DFT results

Within rev-vdW-DF2//r²SCAN+rVV10, the removal of one surface atom as InF3(g) on restructured amorphous InGaZnO4 bearing OH groups, of which 5.2 per nm² have been replaced with fluorine (A = 1.16 nm² per surface cell) (remark: not checked against measurements; an upper bound; one patch of a glass that a learned potential made) is found to have an energy cost of removal at the easiest site found, with any ligands abstracted from the surface of 4.49 eV.